Relaxed structures from a DFT study of SiH3N(CH3)2 adsorbed on Si-terminated CoSi2(111) precovered with 3.4 acac per nm²

They can include metastable forms and reference structures, such as a clean host or a free molecule. Learned potentials proposed many of the starting structures, and made any amorphous part.

A slab (C25Co48H35O10Si96), relaxed in rev-vdW-DF2 with the first 72 atoms held:
214
Lattice="13.1029 0 0 -6.5515 11.3475 0 0 0 32.5" pbc="T T F"
Si 4.368 0 6
Si 10.919 0 6
Si 1.092 1.891 6
Si 7.643 1.891 6
Si -2.184 3.783 6
Si 4.368 3.783 6
Si 1.092 5.674 6
Si 7.643 5.674 6
Si -2.184 7.565 6
Si 4.368 7.565 6
Si -5.46 9.456 6
Si 1.092 9.456 6
Co 2.184 0 6.772
Co 8.735 0 6.772
Co -1.092 1.891 6.772
Co 5.46 1.891 6.772
Co 2.184 3.783 6.772
Co 8.735 3.783 6.772
Co -1.092 5.674 6.772
Co 5.459 5.674 6.772
Co -4.368 7.565 6.772
Co 2.184 7.565 6.772
Co -1.092 9.456 6.772
Co 5.459 9.456 6.772
Si 0 0 7.544
Si 6.551 0 7.544
Si 3.276 1.891 7.544
Si 9.827 1.891 7.544
Si 0 3.783 7.544
Si 6.551 3.783 7.544
Si -3.276 5.674 7.544
Si 3.276 5.674 7.544
Si 0 7.565 7.544
Si 6.551 7.565 7.544
Si -3.276 9.456 7.544
Si 3.276 9.456 7.544
Si 2.184 0 9.088
Si 8.735 0 9.088
Si -1.092 1.891 9.088
Si 5.46 1.891 9.088
Si 2.184 3.783 9.088
Si 8.735 3.783 9.088
Si -1.092 5.674 9.088
Si 5.459 5.674 9.088
Si -4.368 7.565 9.088
Si 2.184 7.565 9.088
Si -1.092 9.456 9.088
Si 5.459 9.456 9.088
Co 0 0 9.861
Co 6.551 0 9.861
Co 3.276 1.891 9.861
Co 9.827 1.891 9.861
Co 0 3.783 9.861
Co 6.551 3.783 9.861
Co -3.276 5.674 9.861
Co 3.276 5.674 9.861
Co 0 7.565 9.861
Co 6.551 7.565 9.861
Co -3.276 9.456 9.861
Co 3.276 9.456 9.861
Si 4.368 0 10.633
Si 10.919 0 10.633
Si 1.092 1.891 10.633
Si 7.643 1.891 10.633
Si -2.184 3.783 10.633
Si 4.368 3.783 10.633
Si 1.092 5.674 10.633
Si 7.643 5.674 10.633
Si -2.184 7.565 10.633
Si 4.368 7.565 10.633
Si -5.46 9.456 10.633
Si 1.092 9.456 10.633
Si 13.087 0 12.174
Si 3.272 1.891 12.163
Si 9.833 1.89 12.178
Si -0.003 3.78 12.183
Si 6.55 3.782 12.172
Si -3.277 5.675 12.18
Si 3.275 5.675 12.178
Si 0.011 7.564 12.183
Si 6.533 7.566 12.173
Si -3.276 9.445 12.165
Si 3.276 9.46 12.178
Si 0.018 11.331 12.17
Co 7.653 1.887 12.944
Co -2.185 3.791 12.949
Co 7.632 5.671 12.934
Co -2.173 7.57 12.936
Co 4.354 7.57 12.946
Co 1.101 9.444 12.948
Co -2.17 11.331 12.943
Co 10.923 0.004 12.96
Co 1.088 1.887 12.984
Co 4.367 3.776 12.969
Co 1.091 5.676 12.953
Co 7.628 9.449 12.967
Si 5.465 1.877 13.587
Si 2.181 3.787 13.648
Si -4.364 7.563 13.623
Si -4.359 11.335 13.557
Si 11.997 1.898 13.696
Si 8.728 3.777 13.665
Si -1.087 5.672 13.681
Si 5.45 5.682 13.672
Si 2.183 7.558 13.719
Si -1.081 9.458 13.698
Si 5.439 9.454 13.686
Si 2.18 11.344 13.683
Si -2.147 7.573 15.246
Si 10.873 0.022 15.301
Si 1.017 1.916 15.347
Si 7.631 1.915 15.29
Si 10.885 3.801 15.282
Si 4.367 3.858 15.326
Si 1.084 5.66 15.292
Si 7.623 5.717 15.254
Si 4.333 7.585 15.281
Si 1.111 9.43 15.274
Si 7.572 9.428 15.331
Si -2.179 11.324 15.28
Co 5.426 1.907 15.803
Co -4.415 11.338 15.761
Co 2.189 3.761 15.904
Co 8.696 3.829 15.944
Co -4.337 7.589 15.879
Co 8.693 0.015 15.958
Co 11.952 1.921 15.987
Co -1.101 5.68 15.971
Co 5.447 5.731 15.954
Co 2.179 7.52 16.024
Co -1.064 9.471 16.004
Co 5.386 9.467 15.965
Si 3.268 1.859 16.58
Si 6.526 3.826 16.649
Si 9.806 5.705 16.607
Si -3.265 9.469 16.611
Si 6.548 0.03 16.74
Si 9.728 1.934 16.733
Si -0.015 3.811 16.719
Si 6.619 7.548 16.715
Si -0.004 7.578 16.681
Si 6.545 11.333 16.676
Si 3.257 5.644 16.813
Si 3.153 9.483 16.782
H 11.033 0.255 18.035
H 4.626 7.921 18.017
O 3.295 1.174 18.167
O 6.255 3.276 18.281
O -3.557 9.81 18.272
O 6.334 0.544 18.386
O 0.564 4.022 18.402
O 6.978 7.596 18.489
O -6.211 11.315 18.47
O 9.493 2.094 18.559
O 3.306 5.323 18.557
O 2.859 9.455 18.62
H -1.498 5.844 18.731
C 11.314 0.731 18.976
C 4.856 8.363 18.99
H 8.28 4.75 19.316
C 0.328 4.955 19.31
C 12.631 0.507 19.354
C 10.38 1.67 19.422
C 6.175 8.176 19.364
C 3.401 1.095 19.462
C 6.811 3.238 19.467
C 3.768 9.087 19.488
C -3.054 9.943 19.474
C 6.677 0.748 19.63
C -1.093 5.273 19.6
H -1.653 8.359 19.55
H -1.703 4.362 19.651
C 2.754 5.565 19.723
H 6.696 5.345 19.805
H 4.204 3.013 19.873
H -3.305 7.87 19.945
H 1.042 10.206 19.875
H 2.446 2.926 19.979
C 7.402 4.513 19.956
C 1.378 5.576 19.994
C -2.566 8.675 20.095
C -2.989 11.193 20.09
C 6.879 2.028 20.163
C 3.372 2.377 20.216
H 7.657 9.337 20.34
C 0.366 10.866 20.44
H -1.212 5.874 20.512
H 4.569 6.411 20.51
C 0.156 0.909 20.65
H 0.386 1.99 20.631
C 6.863 8.622 20.611
H -0.577 10.317 20.576
H 1.105 0.374 20.777
C 10.31 2.269 20.794
H 9.625 3.123 20.796
C 3.728 5.788 20.845
H 1.092 6.074 20.925
C 3.486 9.421 20.917
H 7.713 4.462 21.008
H 11.299 2.599 21.141
H 7.353 7.758 21.09
H 3.42 10.512 21.058
H 7.226 2.071 21.197
H 4.148 4.822 21.174
H -2.329 8.785 21.162
H 2.507 8.997 21.193
H -2.742 11.213 21.154
H 3.449 2.223 21.301
H 6.188 9.097 21.33
H 0.792 11.096 21.427
H 12.599 0.714 21.506
H 9.945 1.523 21.521
H 4.24 9.007 21.594
H 3.239 6.251 21.714

A slab (C25Co48H35O10Si96), relaxed in rev-vdW-DF2 with the first 72 atoms held:
214
Lattice="13.1029 0 0 -6.5515 11.3475 0 0 0 32.5" pbc="T T F"
Si 4.368 0 6
Si 10.919 0 6
Si 1.092 1.891 6
Si 7.643 1.891 6
Si -2.184 3.783 6
Si 4.368 3.783 6
Si 1.092 5.674 6
Si 7.643 5.674 6
Si -2.184 7.565 6
Si 4.368 7.565 6
Si -5.46 9.456 6
Si 1.092 9.456 6
Co 2.184 0 6.772
Co 8.735 0 6.772
Co -1.092 1.891 6.772
Co 5.46 1.891 6.772
Co 2.184 3.783 6.772
Co 8.735 3.783 6.772
Co -1.092 5.674 6.772
Co 5.459 5.674 6.772
Co -4.368 7.565 6.772
Co 2.184 7.565 6.772
Co -1.092 9.456 6.772
Co 5.459 9.456 6.772
Si 0 0 7.544
Si 6.551 0 7.544
Si 3.276 1.891 7.544
Si 9.827 1.891 7.544
Si 0 3.783 7.544
Si 6.551 3.783 7.544
Si -3.276 5.674 7.544
Si 3.276 5.674 7.544
Si 0 7.565 7.544
Si 6.551 7.565 7.544
Si -3.276 9.456 7.544
Si 3.276 9.456 7.544
Si 2.184 0 9.088
Si 8.735 0 9.088
Si -1.092 1.891 9.088
Si 5.46 1.891 9.088
Si 2.184 3.783 9.088
Si 8.735 3.783 9.088
Si -1.092 5.674 9.088
Si 5.459 5.674 9.088
Si -4.368 7.565 9.088
Si 2.184 7.565 9.088
Si -1.092 9.456 9.088
Si 5.459 9.456 9.088
Co 0 0 9.861
Co 6.551 0 9.861
Co 3.276 1.891 9.861
Co 9.827 1.891 9.861
Co 0 3.783 9.861
Co 6.551 3.783 9.861
Co -3.276 5.674 9.861
Co 3.276 5.674 9.861
Co 0 7.565 9.861
Co 6.551 7.565 9.861
Co -3.276 9.456 9.861
Co 3.276 9.456 9.861
Si 4.368 0 10.633
Si 10.919 0 10.633
Si 1.092 1.891 10.633
Si 7.643 1.891 10.633
Si -2.184 3.783 10.633
Si 4.368 3.783 10.633
Si 1.092 5.674 10.633
Si 7.643 5.674 10.633
Si -2.184 7.565 10.633
Si 4.368 7.565 10.633
Si -5.46 9.456 10.633
Si 1.092 9.456 10.633
Si 6.531 0.016 12.141
Si 3.235 1.883 12.144
Si 9.781 1.902 12.143
Si -0.022 3.766 12.139
Si 3.24 5.662 12.131
Si 6.565 7.548 12.142
Si 0.002 7.567 12.14
Si 3.243 9.447 12.131
Si 6.559 11.299 12.147
Si 6.561 3.83 12.156
Si 9.782 5.693 12.161
Si -3.322 9.434 12.162
Co -2.178 7.57 12.91
Co 1.055 1.855 13.028
Co 7.596 1.926 13.034
Co 4.325 3.797 12.978
Co 10.865 3.788 12.995
Co 1.043 5.655 12.986
Co 4.316 7.541 12.967
Co 1.051 9.48 12.995
Co -2.235 11.337 12.991
Co 4.325 11.33 12.964
Co 7.644 9.374 13.142
Co 7.662 5.743 13.184
Si 5.417 1.906 13.487
Si 11.971 1.884 13.474
Si -1.129 5.688 13.54
Si 5.453 5.675 13.535
Si 2.153 7.562 13.508
Si 5.43 9.432 13.485
Si 8.724 0.021 13.554
Si 2.168 3.77 13.557
Si 8.723 3.809 13.624
Si -1.116 9.441 13.554
Si -4.389 11.311 13.603
Si -4.205 7.56 13.821
Si 5.076 0.053 15.206
Si -1.456 3.745 15.219
Si 1.761 5.647 15.228
Si 5.058 7.528 15.224
Si -1.663 7.561 15.222
Si 1.796 9.451 15.225
Si 5.074 11.331 15.211
Si 1.839 1.897 15.277
Si 8.4 1.884 15.284
Si 5.064 3.81 15.269
Si -4.739 9.412 15.423
Co -0.332 1.851 15.549
Si 8.409 5.703 15.484
Co 6.205 1.936 15.58
Co 2.87 7.531 15.635
Co 6.174 9.417 15.583
Co 2.902 3.805 15.737
Co -0.426 5.692 15.699
Co 6.221 5.661 15.665
Co -0.394 9.483 15.738
Co 2.931 11.325 15.72
Co 2.927 0.009 15.768
Co 9.514 3.759 15.762
Co -3.661 7.596 16.381
Si 0.675 7.563 16.418
Si 7.262 0.034 16.491
Si 0.673 3.781 16.505
Si 4.036 9.412 16.499
Si -2.527 9.541 16.537
Si -5.932 11.305 16.528
Si 10.655 1.869 16.64
Si 4.072 1.95 16.614
Si 7.293 3.736 16.638
Si 4.032 5.708 16.588
Si -2.516 5.587 16.725
Si 7.152 7.575 16.716
H 1.929 1.542 17.76
O 7.278 0.714 18.091
O 0.219 3.398 18.145
O 4.122 8.681 18.102
O 4.224 5.686 18.317
O 6.712 7.658 18.348
O -6.244 11.183 18.296
O 10.891 1.692 18.372
O 4.191 2.095 18.443
O 7.347 3.625 18.369
O -2.73 5.748 18.385
C -3.244 7.158 18.42
H -1.189 7.973 18.372
H 0.012 6.021 18.714
H 1.559 9.566 18.697
C 2.068 1.24 18.793
C -2.086 7.966 19.011
C 3.314 8.534 19.108
C 1.112 0.326 19.214
C -0.314 3.992 19.186
H -2.409 9.007 19.176
H 2.864 10.626 19.232
C 6.782 0.766 19.288
C 3.29 1.651 19.3
H -1.598 11.05 19.329
C 7.476 7.47 19.442
C 2.394 9.652 19.42
C 3.772 6.073 19.479
C 8.799 7.223 19.467
H -0.195 10.009 19.45
C 11.107 2.156 19.578
C 7.472 3.167 19.586
C 0.207 5.327 19.557
H 1.301 5.297 19.668
C 3.265 7.33 19.821
C -0.593 10.974 19.781
C -1.267 3.299 19.931
C 7.053 1.911 20.049
H -1.805 7.537 19.994
H 9.072 4.439 20.145
H 3.123 4.169 20.172
H 1.984 9.593 20.437
H 9.391 1.222 20.481
C 8.09 4.133 20.545
H 4.811 4.531 20.521
C 3.803 4.974 20.496
H -0.262 5.723 20.465
H -3.898 7.079 20.48
H 7.497 5.056 20.6
H -4.979 10.144 20.62
C -5.585 11.068 20.569
H 10.914 0.333 20.666
C 10.47 1.343 20.665
C 6.662 7.556 20.702
H 6.042 8.466 20.69
H 6.471 10.771 20.722
C 3.664 1.63 20.753
H 5.961 6.71 20.771
H 2.758 7.376 20.787
H 4.655 2.072 20.896
H -1.457 3.681 20.937
H -0.697 10.984 20.874
H 3.675 0.599 21.139
H 6.956 1.817 21.133
H 2.925 2.188 21.347
H 1.279 0.401 21.369
H 8.206 3.7 21.547
H 3.519 5.314 21.5
H 7.302 7.561 21.594
H 10.628 1.792 21.654

A slab (C25Co48H35O10Si96), relaxed in rev-vdW-DF2 with the first 72 atoms held:
214
Lattice="13.1029 0 0 -6.5515 11.3475 0 0 0 32.5" pbc="T T F"
Si 4.368 0 6
Si 10.919 0 6
Si 1.092 1.891 6
Si 7.643 1.891 6
Si -2.184 3.783 6
Si 4.368 3.783 6
Si 1.092 5.674 6
Si 7.643 5.674 6
Si -2.184 7.565 6
Si 4.368 7.565 6
Si -5.46 9.456 6
Si 1.092 9.456 6
Co 2.184 0 6.772
Co 8.735 0 6.772
Co -1.092 1.891 6.772
Co 5.46 1.891 6.772
Co 2.184 3.783 6.772
Co 8.735 3.783 6.772
Co -1.092 5.674 6.772
Co 5.459 5.674 6.772
Co -4.368 7.565 6.772
Co 2.184 7.565 6.772
Co -1.092 9.456 6.772
Co 5.459 9.456 6.772
Si 0 0 7.544
Si 6.551 0 7.544
Si 3.276 1.891 7.544
Si 9.827 1.891 7.544
Si 0 3.783 7.544
Si 6.551 3.783 7.544
Si -3.276 5.674 7.544
Si 3.276 5.674 7.544
Si 0 7.565 7.544
Si 6.551 7.565 7.544
Si -3.276 9.456 7.544
Si 3.276 9.456 7.544
Si 2.184 0 9.088
Si 8.735 0 9.088
Si -1.092 1.891 9.088
Si 5.46 1.891 9.088
Si 2.184 3.783 9.088
Si 8.735 3.783 9.088
Si -1.092 5.674 9.088
Si 5.459 5.674 9.088
Si -4.368 7.565 9.088
Si 2.184 7.565 9.088
Si -1.092 9.456 9.088
Si 5.459 9.456 9.088
Co 0 0 9.861
Co 6.551 0 9.861
Co 3.276 1.891 9.861
Co 9.827 1.891 9.861
Co 0 3.783 9.861
Co 6.551 3.783 9.861
Co -3.276 5.674 9.861
Co 3.276 5.674 9.861
Co 0 7.565 9.861
Co 6.551 7.565 9.861
Co -3.276 9.456 9.861
Co 3.276 9.456 9.861
Si 4.368 0 10.633
Si 10.919 0 10.633
Si 1.092 1.891 10.633
Si 7.643 1.891 10.633
Si -2.184 3.783 10.633
Si 4.368 3.783 10.633
Si 1.092 5.674 10.633
Si 7.643 5.674 10.633
Si -2.184 7.565 10.633
Si 4.368 7.565 10.633
Si -5.46 9.456 10.633
Si 1.092 9.456 10.633
Si 0.004 0.004 12.166
Si 3.265 1.886 12.175
Si 9.81 1.898 12.173
Si 0 3.776 12.177
Si 6.556 3.783 12.175
Si -3.275 5.674 12.178
Si 3.27 5.66 12.17
Si -0.002 7.566 12.18
Si 6.555 7.554 12.167
Si 3.26 9.447 12.17
Si -3.265 9.457 12.182
Si -0.005 11.345 12.179
Co 10.903 0 12.915
Co 4.36 3.774 12.95
Co 10.912 3.785 12.943
Co 1.082 5.672 12.936
Co 4.362 7.55 12.948
Co 1.091 1.885 12.989
Co 7.642 1.891 12.96
Co 7.647 5.669 12.977
Co -2.169 7.571 12.954
Co -5.447 9.461 12.952
Co 1.084 9.456 12.956
Co -2.19 11.34 12.973
Si 5.456 1.894 13.622
Si 11.994 1.887 13.613
Si -4.36 7.564 13.634
Si 2.18 7.553 13.644
Si 5.454 9.457 13.569
Si 2.185 0.004 13.687
Si 8.729 0.003 13.695
Si 2.178 3.788 13.694
Si 8.738 3.779 13.707
Si -1.104 5.666 13.696
Si 5.46 5.663 13.652
Si -1.088 9.467 13.727
Si 1.054 5.674 15.25
Si 4.347 11.327 15.234
Si 4.368 0.02 15.306
Si 1.095 1.935 15.336
Si 7.686 1.882 15.302
Si -2.165 3.763 15.274
Si 4.343 3.816 15.293
Si 7.682 5.646 15.333
Si 4.337 7.508 15.29
Si -2.155 7.585 15.27
Si -5.448 9.478 15.282
Si 1.104 9.452 15.27
Co 11.994 1.842 15.85
Co 5.452 9.393 15.801
Co 5.467 1.93 15.858
Co 5.481 5.649 15.919
Co 2.152 7.528 15.906
Co -4.357 7.591 15.881
Co 2.164 0.045 15.984
Co 2.17 3.838 15.985
Co 8.788 3.763 15.999
Co -1.125 5.679 16.006
Co 2.212 11.339 15.997
Co -1.059 9.503 16.055
Si -0.02 3.783 16.649
Si 6.559 7.543 16.65
Si -3.258 9.46 16.607
Si 3.319 9.456 16.601
Si 6.437 11.259 16.606
Si 6.596 0.038 16.689
Si 3.321 1.986 16.699
Si 6.59 3.779 16.715
Si -0.013 7.564 16.659
Si 9.853 1.897 16.839
Si 3.305 5.695 16.776
Si 9.816 5.666 16.753
H 1.97 0.196 17.923
O 6.486 0.925 18.2
O 3.38 8.654 18.154
O -0.451 3.178 18.255
O 9.119 6.244 18.311
O 6.601 3.786 18.438
O 6.464 7.56 18.396
O 6.156 11.174 18.39
O 3.479 2.043 18.518
O 3.48 5.775 18.534
O 10.017 1.939 18.609
C 1.725 0.581 18.932
H -1.627 7.378 18.863
H 0.064 5.785 18.981
H 1.705 10.496 19.038
C -3.711 7.129 19.237
C 0.42 0.31 19.307
C -0.78 3.86 19.335
C 2.791 8.688 19.32
C 6.038 0.957 19.427
C 2.652 1.504 19.39
C 7.025 7.986 19.497
H -2.117 10.889 19.471
H 1.189 4.59 19.611
C 6.559 3.41 19.688
C 0.155 4.953 19.713
C 3.234 6.247 19.724
C -2.311 7.24 19.723
C 10.246 2.496 19.769
C 8.379 7.894 19.828
C 2.33 10.014 19.812
H -0.537 10.184 19.783
H 3.201 10.682 19.923
H 5.433 9.323 19.956
C -1.154 11.074 19.983
C -1.903 3.491 20.065
C 2.744 7.52 20.073
C 6.19 2.143 20.159
H -2.017 6.297 20.21
H 3.986 4.379 20.435
H 6.448 5.429 20.394
H -2.185 8.073 20.426
H 8.05 4.704 20.489
C 6.057 8.58 20.472
C -0.18 0.6 20.646
H 8.505 1.51 20.563
C 6.976 4.495 20.636
H 11.887 0.245 20.67
H -0.019 5.344 20.725
H -4.426 8.453 20.717
H -0.183 1.684 20.84
C 2.746 1.98 20.803
C 3.563 5.301 20.846
H 5.375 7.797 20.84
H 1.79 9.948 20.765
C 9.439 1.956 20.916
H 3.771 2.301 21.021
H 2.08 2.845 20.964
H -2.004 3.948 21.054
H 2.427 7.627 21.113
H -1.338 11.166 21.063
H 6.041 2.069 21.239
H 6.566 9.033 21.333
H 2.664 5.059 21.438
H 0.388 0.113 21.453
H 2.449 1.19 21.505
H 10.012 1.178 21.452
H 4.289 5.75 21.544
H 9.216 2.745 21.65
H 6.802 4.223 21.686

A slab (C25Co48H35O10Si96), relaxed in rev-vdW-DF2 with the first 72 atoms held:
214
Lattice="13.1029 0 0 -6.5515 11.3475 0 0 0 32.5" pbc="T T F"
Si 4.368 0 6
Si 10.919 0 6
Si 1.092 1.891 6
Si 7.643 1.891 6
Si -2.184 3.783 6
Si 4.368 3.783 6
Si 1.092 5.674 6
Si 7.643 5.674 6
Si -2.184 7.565 6
Si 4.368 7.565 6
Si -5.46 9.456 6
Si 1.092 9.456 6
Co 2.184 0 6.772
Co 8.735 0 6.772
Co -1.092 1.891 6.772
Co 5.46 1.891 6.772
Co 2.184 3.783 6.772
Co 8.735 3.783 6.772
Co -1.092 5.674 6.772
Co 5.459 5.674 6.772
Co -4.368 7.565 6.772
Co 2.184 7.565 6.772
Co -1.092 9.456 6.772
Co 5.459 9.456 6.772
Si 0 0 7.544
Si 6.551 0 7.544
Si 3.276 1.891 7.544
Si 9.827 1.891 7.544
Si 0 3.783 7.544
Si 6.551 3.783 7.544
Si -3.276 5.674 7.544
Si 3.276 5.674 7.544
Si 0 7.565 7.544
Si 6.551 7.565 7.544
Si -3.276 9.456 7.544
Si 3.276 9.456 7.544
Si 2.184 0 9.088
Si 8.735 0 9.088
Si -1.092 1.891 9.088
Si 5.46 1.891 9.088
Si 2.184 3.783 9.088
Si 8.735 3.783 9.088
Si -1.092 5.674 9.088
Si 5.459 5.674 9.088
Si -4.368 7.565 9.088
Si 2.184 7.565 9.088
Si -1.092 9.456 9.088
Si 5.459 9.456 9.088
Co 0 0 9.861
Co 6.551 0 9.861
Co 3.276 1.891 9.861
Co 9.827 1.891 9.861
Co 0 3.783 9.861
Co 6.551 3.783 9.861
Co -3.276 5.674 9.861
Co 3.276 5.674 9.861
Co 0 7.565 9.861
Co 6.551 7.565 9.861
Co -3.276 9.456 9.861
Co 3.276 9.456 9.861
Si 4.368 0 10.633
Si 10.919 0 10.633
Si 1.092 1.891 10.633
Si 7.643 1.891 10.633
Si -2.184 3.783 10.633
Si 4.368 3.783 10.633
Si 1.092 5.674 10.633
Si 7.643 5.674 10.633
Si -2.184 7.565 10.633
Si 4.368 7.565 10.633
Si -5.46 9.456 10.633
Si 1.092 9.456 10.633
Si -0.012 0.044 12.182
Si 9.868 1.818 12.178
Si 3.246 1.923 12.182
Si 0.048 3.711 12.188
Si 6.503 3.797 12.181
Si 3.293 5.593 12.178
Si -3.286 5.693 12.177
Si 6.582 7.495 12.165
Si 0.006 7.582 12.17
Si -3.24 9.417 12.154
Si 3.258 9.482 12.165
Si 0.04 11.28 12.181
Co 4.373 7.523 12.85
Co 7.655 1.855 12.876
Co -2.157 3.748 12.864
Co 1.101 5.632 12.897
Co -5.436 9.421 12.875
Co -2.161 11.328 12.872
Co -2.158 7.562 13.021
Co 7.637 5.638 13.099
Co 1.121 9.44 13.141
Co 4.381 11.326 13.14
Co 1.105 1.89 13.224
Co 4.332 3.759 13.173
Si 5.485 1.848 13.537
Si 8.766 3.72 13.492
Si 2.209 7.497 13.513
Si 5.491 9.389 13.459
Si -4.331 11.291 13.502
Si -1.068 5.633 13.572
Si -4.375 7.598 13.691
Si -1.119 9.501 13.732
Si 8.703 0.059 13.78
Si -1.127 1.955 13.798
Si 5.415 5.728 13.758
Si 2.126 3.866 13.882
Si 10.746 4.017 15.132
Si 4.215 7.833 15.145
Si 4.209 0.258 15.179
Si 7.467 2.152 15.187
Si 0.946 5.891 15.217
Si 7.477 9.731 15.198
Si -2.348 7.88 15.318
Si 10.68 0.374 15.435
Si 7.409 6.062 15.398
Si 0.859 9.832 15.438
Si 0.871 2.331 15.534
Si 4.133 4.163 15.459
Co 5.236 9.792 15.614
Co 1.971 0.359 15.674
Co 5.243 2.239 15.748
Co 8.533 4.126 15.676
Co 1.979 7.923 15.694
Co -1.252 5.928 15.827
Co -4.533 7.905 15.963
Co -1.321 9.772 16.034
Co 8.511 0.35 16.105
Co -1.294 2.24 16.13
Co 5.266 6.045 16.063
Co 2.032 4.17 16.277
Si 9.668 5.942 16.514
Si 12.943 0.262 16.565
Si 9.574 2.31 16.648
Si 6.459 4.108 16.639
Si 3.095 6.189 16.619
Si -0.118 7.768 16.639
Si 6.265 0.393 16.658
Si 3.094 2.089 16.686
Si 6.324 8.033 16.713
Si 3.129 9.717 16.65
Si -3.573 9.903 16.708
Si -0.7 4.178 17.126
H -2.251 8.125 17.821
H 4.53 3.606 17.965
O 0.842 4.298 18.104
O 6.548 10.906 18.129
O 3.404 9.368 18.346
O 6.833 4.098 18.414
O 6.486 8.153 18.431
O 2.934 1.886 18.505
O 0.055 7.554 18.46
O -3.744 9.949 18.533
O -1.747 4.182 18.582
H 1.369 10.928 18.733
C 4.783 3.197 18.942
C -2.08 8.361 18.867
C 6.08 3.509 19.317
C -0.835 7.951 19.337
C 3.817 2.296 19.386
C 0.942 4.716 19.367
H 3.099 4.754 19.397
H 2.302 6.327 19.353
C -2.97 9.305 19.373
C 6.429 10.988 19.416
H 11.826 1.418 19.534
C 2.835 9.633 19.516
H 0.459 1.667 19.74
C 6.694 8.513 19.664
C 1.792 10.516 19.655
C -1.444 4.372 19.834
C 2.235 5.31 19.784
C -0.371 0.989 20.002
C -0.138 4.656 20.242
H 8.006 6.92 20.175
H 3.923 7.924 20.164
C 6.574 9.816 20.167
H 7.624 2.55 20.413
H 9.703 4.975 20.423
H 6.302 6.577 20.493
C 6.77 3.219 20.606
C 7.07 7.368 20.556
C 3.427 8.792 20.618
O 6.518 0.08 20.795
C 3.657 1.786 20.777
H 10.073 3.28 20.753
C 10.5 4.297 20.772
H 0.625 7.576 20.845
C -0.398 7.957 20.766
C -3.076 9.698 20.81
H 2.73 1.207 20.856
H 2.297 5.387 20.879
C 1.107 10.917 20.855
H 4.514 1.146 21.042
H 7.173 4.161 21.014
H -3.985 10.291 20.963
H -0.494 0.956 21.093
H -2.199 10.304 21.094
H -0.437 8.98 21.168
H 4.191 9.352 21.177
H 6.115 2.745 21.342
H 0.039 4.913 21.286
H 2.666 8.448 21.329
H 6.623 9.923 21.252
H -1.069 7.335 21.378
H 3.631 2.623 21.492
H -3.099 8.812 21.461
H 7.207 7.673 21.601
H -2.318 4.55 21.801
C 1.741 10.788 22.235
H 2.834 10.881 22.221
H 1.491 9.811 22.683
H 7.859 0.217 22.878
